Computed values

Within GGA-PBEsol, MnFePdSi (space group F-43m) is found to have a Debye characteristic temperature from elastic data of 423.4 K. Within WC, a neutral P-on-As antisite (next to 4 In) in In3Al2PAs4 (space group Cm) (30-atom cell, from the pure elements) (remark: doubtful: it includes the strain energy of another functional's geometry) is found to have an E_form of -0.10 eV. The (001) surface of CrB (space group Cmcm) (8.7 Å film) was studied in rev-vdW-DF2, where its vacuum work function equals 4.99 eV. Experimentally, CrB (Cmcm) has a work function of 3.02 eV (extrapolated to 0 K from linear high-temperature dependence). N₆NbTi₅ (space group C2/m) was studied in PET-OMAD-S (machine-learned potential), where its atomic volume equals 9.5 Å³ per atom.